Simulation summary

We ran HSE on interfacial F interstitial in the C49-TiSi₂(021)/Si(110) contact (1.19×10¹⁴ per cm²) (remark: another sort of site lies lower; the contact is strongly strained; an idealized interface; the same calculation in r2SCAN failed its lab check) and found that its ΔE (main interface site → interstitial site in Si interior) is 2.36 eV, its ΔE (main interface site → interfacial interstitial site) is 0.00 eV and its ΔE for the interstitial in bulk C49-TiSi₂ vs. the main interface site is 3.72 eV.